DFT results

* epsilon-NbN [P6_3/mmc]: rSCAN computed energy band gap 0.00 eV [lab value: NbN (δ, cubic, Fm-3m): band gap 0 eV (a metal, no gap)]
* TaCo2 [Fd-3m], under biaxial strain of +1.5% in the (001) plane: AM05 computed energy band gap 0.00 eV
* Co5WSi4 [P4/mmm]: PET-OMat-S (machine-learned potential) elastic stiffness constant C44 103.8 GPa, Hill-averaged Poisson ratio 0.380, aggregate compressional wave velocity VP 5.779 km s⁻¹, S-wave velocity of the polycrystalline material 2.546 km s⁻¹, Debye temperature (elastic) 382.4 K
* Mg2La2Sb2N [I4/mmm]: r²SCAN-L (remark: doubtful: it includes the strain energy of another functional's geometry) ΔHf -1.13 eV atom⁻¹
* Li2CuIn [F-43m]: PBEsol incompressibility 54 GPa
* CoNi2Cu5 [C2/m]: MGGAC N(E) within ~0.2 eV of EF 0.584 states/eV per atom, spin polarization around the Fermi energy -43.06 %, largest local magnetic moment (spin contribution) 1.931 Bohr magnetons
* HfZrRuCo [F-43m]: MS0 net magnetic moment μ 0.29 Bohr magnetons per atom
* V3Ga [P6_3/mmc]: r²SCAN+rVV10 volume 13.5 A^3/atom
* GeSi7 [Cm], under biaxial strain of +1.6% in the (010) plane, other dimensions fixed: PBEsol (remark: doubtful) effective mass of electrons 0.27 m0
* YLuCd2P2O2 [P2/m], with the lattice vectors of YLuZn2P2O2: r²SCAN mean nearest-neighbor separation 2.306 Å, mean distance d_avg of the 7 nearest atoms from the Cd site 2.669 Å
* Mn5In2Al [I4/mmm]: r²SCAN (remark: doubtful: it relaxed to a cell whose proportions differ from the given one's by over 8%) net magnetic moment μ 2.27 Bohr magnetons per atom
* NiSeO4 [Cmcm]: HSE06 (remark: not the ground state) net magnetic moment μ 0.33 Bohr magnetons per atom
* Nb7Mo [P4/mmm]: MS-B86bl computed energy band gap 0.00 eV
* Cu2In3Sn [Cmmm]: r²SCAN lattice parameter along the a axis 4.282 Å, b-axis lattice constant 14.28 Å, c-axis length 4.180 Å, density 7.668 g/cm³, mean nearest-neighbor separation 2.738 Å
* CdHg4S3Te2 [Imm2]: LDA (remark: doubtful: it includes the strain energy of another functional's geometry) ΔHf -0.22 eV atom⁻¹
* InGaAl4N2P4 [Cm]: DD-RSH-CAM computed energy band gap 1.57 eV
* NbV2C [Cmcm]: PET-OMat-S (machine-learned potential) incompressibility 247 GPa
* LaGa2 [P6/mmm], +2% uniaxial strain along [1-100]: HISS N(E) within ~0.2 eV of EF 0.375 states/eV per atom, average Fermi velocity 6.458 10⁵ m/s, total energy per atom referenced to zero strain 4.913 meV atom⁻¹, axial stress under uniaxial loading (tensile positive) 3.280 GPa
* RuRhCo6 [Pmm2], +2% biaxial strain in the (001) plane, other dimensions held: PBEsol net magnetic moment μ 1.17 Bohr magnetons per atom
* NiCu2 [Cmcm]: r²SCAN volume 11.1 A^3/atom
* BaSb3 [P2_1/c], pressure: 8 GPa: HSE06 computed energy band gap 0.00 eV
* TaMnPd2 [I4/mmm]: PET-OMat-S (machine-learned potential) (remark: not the ground state) wavenumber of the lowest-lying optical phonon at the Brillouin zone centre (negative if imaginary) 122.6 1/cm
* GdAsO4 [I41/a], on the lattice of GdTaO4: PBEsol net magnetic moment μ 1.17 Bohr magnetons per atom
* cubic TiAl3, -1% uniaxial deformation along [110]: HSE06 computed energy band gap 0.00 eV [lab value: unstrained TiAl3 (phase not stated): band gap 0 eV (metallic, no gap)]